BaRh2Sn (R-3m), -0.75% uniaxial strain along [0001]
functional: r2SCAN
lowest ω_opt(Γ) (< 0 if imaginary): 56.41 cm^-1

skutterudite cobalt triantimonide
functional: r2SCAN
lowest ω_opt(Γ) (< 0 if imaginary): 81.94 cm^-1
average lattice thermal conductivity at 300 K: 12.46 W m-1 K-1
direction-averaged lattice contribution to the thermal conductivity at 300 K with every element isotopically pure: 12.59 W m-1 K-1
lab value: thermal conductivity 10.5 W/(m K) (skutterudite, lattice part)

O₃RuY (Pnma, No. 62), +2.4% biaxial strain in the (010) plane
functional: MACE-MPA-0 (machine-learned potential)
lowest ω_opt(Γ) (< 0 if imaginary): 69.25 cm^-1

GaAl3P2Bi2 (R3m), -0.75% biaxial strain in the (0001) plane
functional: PBEsol
lowest ω_opt(Γ) (< 0 if imaginary): 24.69 cm^-1

ordered CsBa₀.₂₅Sr₀.₇₅Bi (I4̄2m, No. 121), +1.6% biaxial strain in the (001) plane, other dimensions held
functional: r2SCAN
lowest ω_opt(Γ) (< 0 if imaginary): 22.55 cm^-1

Pb₇S₂SeTe₄ (R3m, No. 160)
functional: PBEsol
lowest ω_opt(Γ) (< 0 if imaginary): 23.22 cm^-1
average lattice thermal conductivity at 300 K: 1.074 W m-1 K-1
lattice thermal conductivity κ_⊥ (normal to c) at 300 K: 1.033 W m-1 K-1
lattice thermal conductivity parallel to c (300 K): 1.155 W m-1 K-1
direction-averaged lattice contribution to the thermal conductivity at 300 K with every element isotopically pure: 1.075 W m-1 K-1

F₆InSb (R3̄, No. 148), on the lattice of SbRhF6
functional: PBEsol
lowest ω_opt(Γ) (< 0 if imaginary): 76.68 cm^-1

Al₂Se₅ (I4/m, No. 87), +1% uniaxial strain along [100]
functional: PBEsol
lowest ω_opt(Γ) (< 0 if imaginary): 98.48 cm^-1
one-third of the trace of the high-frequency dielectric tensor: 10.03
long-wavelength refractive index n_∞ averaged over polarisation directions: 3.167

Ba2Zn2SiSn (P-6m2)
functional: HSE06
lowest ω_opt(Γ) (< 0 if imaginary): 63.92 cm^-1

CdI2-type hafnium diselenide, +1.6% uniaxial strain along [1-100]
functional: rev-vdW-DF2
lowest ω_opt(Γ) (< 0 if imaginary): 88.15 cm^-1

AgIn₂Nb (P4/mmm, No. 123)
functional: HSE06
lowest ω_opt(Γ) (< 0 if imaginary): 104.9 cm^-1

ordered Si₀.₅Sn₀.₅ (P6₃mc, No. 186), -2% biaxial strain in the (0001) plane
functional: r2SCAN
lowest ω_opt(Γ) (< 0 if imaginary): 30.12 cm^-1